Computed values

Calculations on δ-Al₃Ni₂ (pressure: 6 GPa) with PBEsol yield a lattice constant a of 3.945 Å, a lattice constant c of 4.813 Å, a density of 5.077 g/cm³, a mean distance to the nearest neighbour of 2.391 Å, a shortest distance from Ni to its first shell of neighbours of 2.384 Å and a longest distance from Ni to its first shell of neighbours of 2.677 Å. In experiments on Al3Ni2 (hexagonal, P-3m1) at ambient pressure, the density is 4.76 g/cm³. In experiments on Al3Ni2 (D5_13, P-3m1) at ambient pressure, a = 4.036, c = 4.897 Å.